formula, method, mean interband ε2 from 800 to 2500 nm
D019 ZrNi₃, r²SCAN, 33